r2SCAN predicts that Cd2 Hg2 Se5 Zn1 (Imm2) has an E_f of -0.56 eV/atom.
PBEsol predicts that ScGe2TaO8 (I-4) has an E_f of -2.47 eV/atom.
SevenNet-0 (machine-learned potential) predicts that B2 Co3 Mn1 (Fmm2) has an E_f of -0.30 eV/atom.
rVV10 predicts that Co1 Ni5 Ru4 (P2/m) (remark: doubtful: it includes the strain energy of another functional's geometry) has an E_f of 0.17 eV/atom.
LDA gives Ti2ZrC3 (Immm) an E_f of -0.85 eV/atom.
SevenNet-l3i5+D3(BJ) (machine-learned potential) gives Be2 S3 Te1 Zn2 (Pm) an E_f of -0.78 eV/atom.
rev-vdW-DF2 gives Mo1 Ta6 W3 (Amm2) (remark: doubtful: it includes the strain energy of another functional's geometry) an E_f of -0.11 eV/atom.
vdW-DF-cx gives Cl4 K1 O2 Rb1 Ru1 (I4̄m2) an E_f of -1.38 eV/atom.